crystal  symmetry  case  method  remark  result
Cu15Si4  I-43d  -  rev-vdW-DF2  -  nearest-neighbor Cu-Cu distance 2.483 Å; shortest copper-silicon distance 2.431 Å
the reaction CHCHCHCCCO* → CHCHCHCC* + CO* on Ru(10-11)  -  -  optB88-vdW//rev-vdW-DF2  the same calculation in rev-vdW-DF2 missed its lab check  forward barrier Ea,fwd, referenced to the adsorbed reactant 0.24 eV
Si–N bond cleavage in Si(NH2)3-N(CH3)2 (a cluster model of SiCN) by H3PO4 in aqueous solution  -  3 further explicit waters, etchant at 1 mol/L, an alternative to the lowest path found, associative path  PBE0-D3(BJ)/SMD//B3LYP-D4  this method missed its lab check; ωB97M-V's Si-N barriers are far below those from measured etch rates  ΔG‡ at 25 °C (maximum rise in G from the reactants or any prior minimum) 53.8 kJ mol⁻¹
porous OSG (SiCOH) with CH3/Si = 2/3 (Si27C18O45H54 cell)  -  reaction Si-O + HCl → Si-Cl + H-O of one molecule with one Si-O bond, lowest found in a search over such bonds  r2SCAN+rVV10  barely checked against measurements; the glass is a bond-switching model; probably about 0.2 eV too low, to judge by coupled cluster on molecules; a higher saddle may lie on the way  saddle-point energy (isolated molecule + pristine glass taken as zero) 0.85 eV
gaseous Ti(NH2)3  -  name: triamidotitanium  PBE0-D3(BJ)//ωB97X-D3(BJ)  not checked against measurements  vertical ionization potential 6.55 eV; adiabatic ionization energy (AIE) 6.37 eV
tantalum  #229  O_i center  r2SCAN  -  defect relaxation volume (216-site supercell) 6.9 Å³; minimum interatomic distance between the defect atom and Ta 2.03 Å; net atomic charge of the O defect atom from Bader analysis -1.43 e
amorphous In-Ga-Zn oxide (In:Ga:Zn = 3:1:1)  -  Zn atom (bonded to 4 O at 1.99 to 2.06 Å), defect-free, quenched sample 2  r2SCAN with semicore states  such values missed their lab check; a learned potential made the glass  QCC C_Q for Zn-67 22.8 MHz
bare amorphous InGaZnO4  -  surface O atom (bonded to Ga, In and Zn; 2.5 Å below the adsorbate-free surface's top heavy atom) beside reacted ZnEt2 (split into C2H5Zn (on O) and C2H5 (on In)), coverage 0.86 per nm²  r2SCAN on r2SCAN+rVV10 geometries  one small patch, and a learned potential made the glass; other products may be lower  ground-state QTAIM charge of O -1.27 e; Bader charge on O in the core-hole state, including the charge of the hole -0.81 e
an adlayer of PF3 on Si-terminated PtSi(011) (axes b < a < c)  -  1.58 nm² cell  rev-vdW-DF2  lies above a mixture of thinner and denser layers in rev-vdW-DF2  φ (coverage 3.2 nm⁻²) 4.82 eV; average QTAIM (Bader) charge per adsorbate at 3.2 nm⁻² -0.09 e; φ (coverage 3.8 nm⁻²) 5.01 eV; average QTAIM (Bader) charge per adsorbate at 3.8 nm⁻² -0.11 e; φ (coverage 4.4 nm⁻²) 4.98 eV; average QTAIM (Bader) charge per adsorbate at 4.4 nm⁻² -0.08 e
Re/Re(0001), single adatom at an A-type step  -  -  PBEsol  -  energy at the lower step edge relative to the terrace -1.215 eV
wurtzite Al0.75Sc0.25N with 16.7% Y on the cation sublattice  -  stress-free, one quasi-random Al28Sc12Y8N48 cell, uniform polarization reversal through the layered hexagonal structure  r2SCAN  the same calculation in r2SCAN+rVV10 missed its lab check; real films switch at far lower fields  homogeneous-switching coercive field from the path's steepest slope, forward 15.4 MV/cm; backward intrinsic coercive field (maximum-slope estimate from the switching path) 16.7 MV/cm
polar dissociation of an isolated SnHI3 molecule to SnI3⁺ and H⁻ by electron impact  -  -  PBE0-D3(BJ)//ωB97X-D3(BJ)  not checked against measurements  thermodynamic threshold (T = 0 K) 9.65 eV
the gas-phase ion-pair formation e⁻ + In(NCO)3 → In(NCO)2⁺ + NCO⁻ + e⁻  -  -  B2GP-PLYP-D3(BJ)//ωB97X-D3(BJ)  not checked against measurements  thermodynamic threshold (T = 0 K) 8.15 eV
hydroxylated monoclinic HfO2(-111) slab carrying 2.3 bridging and 2.3 terminal OH groups per square nanometer  -  gain peak (mostly the symmetric C-H stretch of CH3 bonded to C) in the infrared difference spectrum (after less before, reacting groups only, field normal to the surface, 20 cm-1 line width) of the step O-H* + ZnEt2 → O-ZnEt* + C2H6, 1.3 nm² cell  r2SCAN+rVV10  such values missed their lab check in r2SCAN+rVV10; the product may have lower forms  harmonic frequency ω 2974 1/cm
the reaction AlCpI* → Al(Cp)* + I* on Al/Co-terminated CoAl(110)  -  -  RPBE//rev-vdW-DF2  close to its periodic image, so may depend on the cell's size; an earlier saddle may be higher  forward barrier Ea,fwd, referenced to the adsorbed reactant 0.68 eV
CO/amorphous SiO2 adsorption system, dried surface with strained, exposed silicon and 1.4 free OH per nm²  -  coverage 0.69 per nm², intact  r2SCAN+rVV10  one small patch, and a learned potential made the glass; the surface is metastable, as it has a lower form; at best metastable, as a reacted form is lower in r2SCAN+rVV10  surface deformation energy 0.02 eV; adsorbate deformation energy 0.00 eV; interaction energy (E_int) of the distorted fragments, adsorbate and surface -0.28 eV; dispersion component of the adsorption energy from the nonlocal correlation functional -0.12 eV; adsorption-induced change in zero-point energy 0.03 eV; maximum harmonic frequency of the adsorbate 2207 1/cm
SiH4 adsorbed on the bare a-Al2O3 surface (a = amorphous)  -  coverage 0.90 per nm², intact  r2SCAN+rVV10  one small patch, and a learned potential made the glass; at best metastable, as a reacted form is lower in r2SCAN+rVV10  net QTAIM charge of the adsorbate 0.01 e; adsorbate-induced shift of the vacuum level -0.61 eV
reaction 7/4 TiI4(g) + 1/2 Si2Cl6(g) + 7/2 H2(g) → TiSi(s) + 3/4 TiCl4(g) + 7 HI(g)  -  -  rev-vdW-DF2  this method missed its lab check, putting depositions too far uphill  electronic energy of reaction 4.87 eV; free energy change of the reaction at 200 °C, 1 bar of each gas 3.25 eV; free energy change of the reaction at 300 °C, 1 bar of each gas 2.96 eV; free energy change of the reaction at 400 °C, 1 bar of each gas 2.68 eV
interstitial hydrogen just below the copper (110) surface  -  1.8 H atoms/nm², most stable site 2.15 to 4.3 Å deep  rev-vdW-DF2  -  maximum displacement of the host atoms 0.06 Å; E_strain(host) 0.06 eV
antiferrodistortive strontium titanate  -  V_Ti center, charge -1, spin 1/2, about C1 symmetry, nucleus: O with 1 O at 1.32 Å and 2 Sr at 2.49 to 2.50 Å, part of the defect and with the most spin  r2SCAN on HSE06 geometries  this charge is never the stable one; the state is in doubt; some of the distortion may be the host's own  ¹⁷O CQ 16.0 MHz; N↑ − N↓ in the atom's Voronoi cell 0.497 electrons
P2* → 2 P* on Ir(211)  -  -  rev-vdW-DF2  -  dTS(P–P) of the breaking bond 2.58 Å; transition-state imaginary-mode wavenumber with immobile slab atoms, sign dropped 93 1/cm; transition-state net Bader charge of the adsorbate 0.32 e; zero-point energy correction to the forward activation energy -0.01 eV
Al(CH3)2Cl on Al/Ni-terminated NiAl(110) with 8.5 preadsorbed CO per nm²  -  0.94 nm² cell  RPBE//rev-vdW-DF2  the same calculation in rev-vdW-DF2 missed its lab check on clean surfaces; it binds differently on the clean surface  weakening of adsorption relative to the clean surface (positive if weaker) 1.20 eV
subsurface interstitial C under the Ni/Si-terminated NiSi(111) surface  -  axes b < a < c, 1.3 C atoms/nm², most stable site 2.15 to 4.3 Å deep  RPBE on rescaled rev-vdW-DF2 geometries  the same calculation in rev-vdW-DF2 missed its lab check on pure metals  C absorption energy relative to CH4(g) − 2 H2(g) (negative if exothermic) 3.67 eV; E_rel with respect to C_ads 1.45 eV
α-gallium oxide  -  F_O center, charge +1, no free-carrier scattering, 1e20 defects/cm³, averaged over directions  r2SCAN + T-matrix and Boltzmann transport  this method missed its lab check on dopants that give free carriers; the defect's scattering is probably a little low  κL (300 K, defect IFC perturbation only) 15.8 W m⁻¹ K⁻¹
OH-terminated amorphous Ta2O5 (4.7 OH/nm²)  -  reaction O-H* + AlMe2Cl → O-AlMeCl* + CH4 (first ligand exchange), 1.27 nm² cell  transition-state theory on RPBE//r2SCAN+rVV10  r2SCAN+rVV10 missed its lab check on barriers; one patch of a glass that a learned potential made; other bonds change too  log10 of the rate coefficient in s⁻¹ for crossing the barrier out of the adsorbed state at 100 °C 4.4; log10 of the rate coefficient in s⁻¹ for crossing the barrier out of the adsorbed state at 200 °C 6.1; log10 of the rate coefficient in s⁻¹ for crossing the barrier out of the adsorbed state at 300 °C 7.2; log10 of the rate coefficient in s⁻¹ for crossing the barrier out of the adsorbed state at 400 °C 8.0
P* on Al/Ir-terminated IrAl(110)  -  2.0 P atoms/nm², most stable site  rev-vdW-DF2  -  lowest of the three vibrational frequencies of P (host atoms fixed) 71 1/cm; middle of the three vibrational frequencies of P (host atoms fixed) 243 1/cm; highest of the three vibrational frequencies of P (host atoms fixed) 364 1/cm
amorphous TiO2 with 4.1 OH per nm²  -  MoO2Cl2 adsorbed on a full inhibitor layer of 3-hexyne (bound by hexyne + H* → C6H11*; 2.7 per nm²), 1.46 nm² cell  transition-state theory on HSE06-D3(BJ)//r2SCAN+rVV10  not checked against measurements; one patch of a glass that a learned potential made; with estimated vibrations  activation energy of non-dissociative desorption at 400 °C (Arrhenius) 0.79 eV; log10 of the rate coefficient for molecular desorption in s⁻¹ at 250 °C 9.7; log10 of the rate coefficient for molecular desorption in s⁻¹ at 400 °C 11.4; log10 of the rate coefficient for molecular desorption in s⁻¹ at 550 °C 12.5
isolated system of one neutral aluminum atom and one neutral sulfur atom  -  lowest electronic state found, relative to the separate atoms  scalar-relativistic Hartree-Fock  not checked against measurements  two-body interaction energy at 0.125 Å separation 10579.2 eV; two-body interaction energy at 0.15 Å separation 7769.7 eV; two-body interaction energy at 0.2 Å separation 4532.3 eV; two-body interaction energy at 0.25 Å separation 2848.8 eV; two-body interaction energy at 0.3 Å separation 1911.9 eV; two-body interaction energy at 0.35 Å separation 1362.2 eV
decomposition of surface-bound CH3C(O)O to surface-bound CH2C(O)O and hydrogen adatom on Co(0001)  -  -  r2SCAN+rVV10//rev-vdW-DF2  not checked against measurements  ΔEr (each adsorbed species calculated separately) 0.24 eV
gas-phase dissociative ionization e⁻ + SiF2(OiPr) → SiF2 + OiPr⁺ (rearranged) + 2 e⁻  -  -  r2SCAN-D4//ωB97X-D3(BJ)  not checked against measurements  thermodynamic threshold (T = 0 K) 8.75 eV
(001)-(2×1) surface of Ge, clean away from the reaction site  -  reaction BH2* → BH* + H* (decomposition of an adsorbed fragment; the group's H moves to a surface Ge atom that is three or more bonds from its site, and its B atom bonds to a surface Ge atom that is two bonds from its site) at the two atoms of one dimer (Ge-BH2 and Ge-H), 2.56 nm² cell  RPBE//r2SCAN+rVV10  r2SCAN+rVV10 missed its lab check on barriers; a state with two lone dangling bonds may have a lower, spin-polarized form; the surface rearranged as it relaxed  activation energy barrier (Ea) 1.92 eV; reverse barrier height Eb,rev 1.30 eV
the gas-phase ion-pair formation e⁻ + GeHCl2 → GeHCl⁺ + Cl⁻ + e⁻  -  -  B2GP-PLYP-D3(BJ)//ωB97X-D3(BJ)  not checked against measurements  thermodynamic threshold (T = 0 K) 8.38 eV